First-principles data

When YAlCO (P6₃mc, no. 186) is calculated with DFT (PBEsol), the mh* (harmonic average over directions) is 0.635 m_e, the shear modulus (VRH average) is 103.4 GPa, the aggregate Young's modulus Y (VRH) is 255.8 GPa, the stiffness matrix element C11 is 300.2 GPa and the stiffness matrix element C12 is 80.39 GPa.
We ran mBJ on CsRbY₂Se₄ (P6̄m2, no. 187) and found that its mh* (harmonic average over directions) is 0.786 m_e.
We ran r2SCAN meta-GGA on MgBe₂ZnSe₄ (P4̄2m, no. 111) and found that its mh* (harmonic average over directions) is 0.413 m_e.
When GaVO₄ (gallium vanadate) (I4₁/a, no. 88) is calculated with PBEsol+U (remark: doubtful), the mh* (harmonic average over directions) is 3.018 m_e.